formula  symmetry  system  method  remark  result
Pd8In2Bi  P4/mmm  -  HSEsol  -  density of states within about 0.4 eV of the Fermi level 0.231 states/eV per atom
iridium (Ir)  I4/mmm  -  LDA  -  density of states within about 0.4 eV of the Fermi level 0.974 states/eV per atom
Ta3Ge2  P4/mbm  Vac_Ta[0] (6-fold site), supercell of 30 atoms  HSE06  -  density of states within about 0.4 eV of the Fermi level 0.319 states/eV per atom
Hf4TaNb3N4  I4mm  -  PBEsol  -  density of states within about 0.4 eV of the Fermi level 0.474 states/eV per atom; shear modulus (Hill average) 109.1 GPa; Young's modulus (Hill average) 282.2 GPa; energy of mixing from HfNbN and HfTaN in the P4/nmm structure 0.115 meV/atom; Poisson's ratio (Hill average) 0.293; longitudinal speed of sound in a polycrystal 5.500 km/s
Ba2S  P4/nmm  N_i[0], supercell of 24 atoms  PBEsol  -  density of states within about 0.4 eV of the Fermi level 0.757 states/eV per atom
theta-tantalum nitride  -  -  r2SCAN  -  density of states within about 0.4 eV of the Fermi level 0.038 states/eV per atom
MnNi3Te3Se  R3m  -  PBEsol  -  density of states within about 0.4 eV of the Fermi level 0.686 states/eV per atom
Ag5Se  P-62m  -  PBEsol  -  density of states within about 0.4 eV of the Fermi level 0.196 states/eV per atom
Mg2In4Ga  P1  Si substituting for In (site 8 of 8), 1 in 16  r2SCAN  -  density of states within about 0.4 eV of the Fermi level 0.385 states/eV per atom
BaIrPdIn2  P4/nmm  neutral In-on-Ir antisite, 30-atom cell  PBEsol  -  density of states within about 0.4 eV of the Fermi level 0.569 states/eV per atom
TiHf2TaSe8  C2/m  -  TM  -  density of states within about 0.4 eV of the Fermi level 0.358 states/eV per atom
SbTe5  P2/m  Sn_Sb, on 1 of 4 sublattice sites  HSE06  -  density of states within about 0.4 eV of the Fermi level 0.350 states/eV per atom
Ti2Cu3Si  P63/mmc  -  LDA  -  density of states within about 0.4 eV of the Fermi level 1.171 states/eV per atom; largest spin moment on one atom 0.000 μB
Pb4ZnCdSn2Te8  I4/mmm  -  vdW-DF-cx  doubtful  density of states within about 0.4 eV of the Fermi level 0.212 states/eV per atom
CaMg5ZnCu  Imm2  -  optB88-vdW  -  density of states within about 0.4 eV of the Fermi level 0.476 states/eV per atom
HfTa2V3C6  P4mm  Va_Ta[0] (site 1 of 2), supercell of 48 atoms  SG4  -  density of states within about 0.4 eV of the Fermi level 0.402 states/eV per atom